With HSEsol, we obtain for CsCu2ICl2 (P2_1/m) a volume of 28.4 Å³/atom.